With DFT-r2SCAN, we obtain for ordered In₀.₂₅Ga₀.₇₅As₀.₂₅P₀.₂₅Sb₀.₅ [I2₁2₁2₁, no. 24] an alloy formation enthalpy from the P-4m2 parent compounds InGa₃P₂Sb₂ and InGa₃As₂Sb₂ of -0.063 meV per atom.